DFT results

| formula | symmetry | system | method | n_BSE(589 nm) | expt. |
|---|---|---|---|---|---|
| Mg3ZnSe4 | Amm2 | +2% biaxial strain in the (010) plane, other dimensions held | HSE06+BSE | 2.504 | - |
| trigonal zinc sulphide | P3m1 | - | HSE06+BSE | 2.551 | ZnS (F-43m): refractive index = 2.26 (infrared ATR material) |